Simulation summary

formula  symmetry  system  expt.  method  result
orthorhombic Co3Si  Pmmn, No. 59  -  -  DFT (PBEsol)  density of states within about 0.2 eV of the Fermi level 1.174 states/eV per atom; spin polarisation near the Fermi level -58.17 %; largest spin moment on one atom 1.119 μB; energy relative to the P63/mmc structure -12.90 meV/atom
cubic MnSi  P213, No. 198  using the WSi cell parameters  unstrained MnSi (cubic B20, P213): ordered moment = 0.4 μB (for Mn, helimagnetic ordered state)  revTPSS  density of states within about 0.2 eV of the Fermi level 0.442 states/eV per atom; spin polarisation near the Fermi level -34.14 %; largest spin moment on one atom 2.373 μB
tetragonal MoCs2Br5I  I4mm, No. 107  -  -  DFT (PBEsol)  density of states within about 0.2 eV of the Fermi level 0.651 states/eV per atom; spin polarisation near the Fermi level 100 %; largest spin moment on one atom 1.596 μB
hexagonal PdCo7  P-6m2, No. 187  under biaxial strain of -0.5% in the (10-10) plane  -  TM  density of states within about 0.2 eV of the Fermi level 0.818 states/eV per atom; spin polarisation near the Fermi level -63.65 %; largest spin moment on one atom 1.716 μB
hexagonal Cu2Y2Se  P-6m2, No. 187  using the Y2Cu2Te cell parameters  -  DFT (PBEsol)  density of states within about 0.2 eV of the Fermi level 0.587 states/eV per atom
tetragonal Pb2CdBeAs4  I-4, No. 82  under uniaxial strain of -3.6% in the [110] direction, other dimensions fixed  -  DFT (PBEsol)  density of states within about 0.2 eV of the Fermi level 0.084 states/eV per atom; energy relative to the unstrained cell 10.45 meV/atom; uniaxial stress, positive in tension -3.611 GPa
CoNi2Si4  R-3m  -  -  r2SCAN meta-GGA  density of states within about 0.2 eV of the Fermi level 0.371 states/eV per atom
tetragonal Bi4CuPd3Sr2  P-4m2, No. 115  -  -  LDA+SOC  density of states within about 0.2 eV of the Fermi level 0.445 states/eV per atom